First-principles data

La2Zn5Si3 in P4mm; DFT-r2SCAN; average volume of lanthanum atoms by Bader partitioning: 22.0 Å3; average volume of zinc atoms by Bader partitioning: 16.0 Å3; average volume of silicon atoms by Bader partitioning: 20.7 Å3
NaMgInBr₆ in #163; r2SCAN+rVV10; average volume of sodium atoms by Bader partitioning: 9.8 Å3; average volume of magnesium atoms by Bader partitioning: 5.9 Å3; average volume of indium atoms by Bader partitioning: 15.0 Å3; average volume of bromine atoms by Bader partitioning: 37.7 Å3
InRhCl₆ in #5; r2SCAN+rVV10; average volume of indium atoms by Bader partitioning: 13.7 Å3; average volume of rhodium atoms by Bader partitioning: 13.1 Å3; average volume of chlorine atoms by Bader partitioning: 27.6 Å3
Ca2Ni3AlGe4 in P-4m2; DFT-r2SCAN; average volume of calcium atoms by Bader partitioning: 13.1 Å3; average volume of nickel atoms by Bader partitioning: 15.7 Å3; average volume of aluminum atoms by Bader partitioning: 8.4 Å3; average volume of germanium atoms by Bader partitioning: 21.4 Å3
Cr₂CoPt₉ in #123; DFT-r2SCAN; average volume of chromium atoms by Bader partitioning: 9.5 Å3; average volume of cobalt atoms by Bader partitioning: 9.8 Å3; average volume of platinum atoms by Bader partitioning: 16.5 Å3
C₁₂H₁₄Cl₂ in #14; r2SCAN+rVV10; average volume of carbon atoms by Bader partitioning: 9.1 Å3; average volume of hydrogen atoms by Bader partitioning: 6.4 Å3; average volume of chlorine atoms by Bader partitioning: 28.4 Å3
RbAuH2 in I4/mcm; DFT-r2SCAN; average volume of rubidium atoms by Bader partitioning: 27.0 Å3; average volume of gold atoms by Bader partitioning: 33.2 Å3; average volume of hydrogen atoms by Bader partitioning: 9.0 Å3
Fr₃VCl₆·4H₂O in #71; r2SCAN+U; average volume of francium atoms by Bader partitioning: 43.4 Å3; average volume of vanadium atoms by Bader partitioning: 8.4 Å3; average volume of oxygen atoms by Bader partitioning: 17.2 Å3; average volume of hydrogen atoms by Bader partitioning: 1.9 Å3; average volume of chlorine atoms by Bader partitioning: 35.6 Å3
La₈Te in #189; DFT-r2SCAN; average volume of lanthanum atoms by Bader partitioning: 36.8 Å3; average volume of tellurium atoms by Bader partitioning: 38.2 Å3
MoSe4I in P-1; r2SCAN+rVV10; average volume of molybdenum atoms by Bader partitioning: 13.0 Å3; average volume of selenium atoms by Bader partitioning: 27.0 Å3; average volume of iodine atoms by Bader partitioning: 44.0 Å3
KTlMnBr₄ in #11; r2SCAN+U+rVV10; average volume of potassium atoms by Bader partitioning: 21.9 Å3; average volume of thallium atoms by Bader partitioning: 32.3 Å3; average volume of manganese atoms by Bader partitioning: 14.6 Å3; average volume of bromine atoms by Bader partitioning: 40.8 Å3
TiPS in #71; DFT-r2SCAN; average volume of titanium atoms by Bader partitioning: 8.9 Å3; average volume of phosphorus atoms by Bader partitioning: 18.3 Å3; average volume of sulfur atoms by Bader partitioning: 19.1 Å3
diantimony trioxide in #12; r2SCAN+rVV10; average volume of antimony atoms by Bader partitioning: 21.5 Å3; average volume of oxygen atoms by Bader partitioning: 14.5 Å3
LiPb2OsO6 in I4/m; DFT-r2SCAN; average volume of lithium atoms by Bader partitioning: 3.1 Å3; average volume of lead atoms by Bader partitioning: 18.7 Å3; average volume of osmium atoms by Bader partitioning: 9.2 Å3; average volume of oxygen atoms by Bader partitioning: 12.4 Å3
Fe₁₂CoGe₃ in #221; DFT-r2SCAN; average volume of iron atoms by Bader partitioning: 11.3 Å3; average volume of cobalt atoms by Bader partitioning: 11.8 Å3; average volume of germanium atoms by Bader partitioning: 14.7 Å3
Y₅TeSe₅ in #12; r2SCAN+rVV10; average volume of yttrium atoms by Bader partitioning: 15.9 Å3; average volume of tellurium atoms by Bader partitioning: 37.2 Å3; average volume of selenium atoms by Bader partitioning: 35.1 Å3